We ran r2SCAN meta-GGA on ScIn$_{3}$Ga$_{4}$O$_{12}$ (C2/m, monoclinic) and found that its formation energy from the elements is -2.21 eV/atom.
When CuNi$_{3}$O$_{4}$ (Fmmm, orthorhombic) is calculated with rev-vdW-DF2 (remark: doubtful: it includes the strain energy of another functional's geometry), the formation energy from the elements is -0.95 eV/atom.
When MgNiGa (P$\bar{6}$2m, hexagonal) is calculated with DFT-LDA (remark: doubtful: it includes the strain energy of another functional's geometry), the formation energy from the elements is -0.27 eV/atom.
When Pb3S2Se (Immm) is calculated with PET-OMat-S (machine-learned potential), the formation energy from the elements is -0.55 eV/atom.
We ran PET-OMat-S (machine-learned potential) on VWMoGe$_{6}$ (Fmm2, orthorhombic) and found that its formation energy from the elements is -0.07 eV/atom.
When LaNi$_{2}$SbN (Cmcm, orthorhombic) is calculated with DFT-LDA (remark: doubtful: it includes the strain energy of another functional's geometry), the formation energy from the elements is -0.80 eV/atom.
When CsTlCu$_{2}$Ti$_{2}$Se$_{6}$ (Pm, monoclinic) is calculated with DFT (PBEsol), the formation energy from the elements is -0.86 eV/atom.
When Mg2PtAl (P63/mmc) is calculated with PET-OMAD-S (machine-learned potential), the formation energy from the elements is -0.68 eV/atom.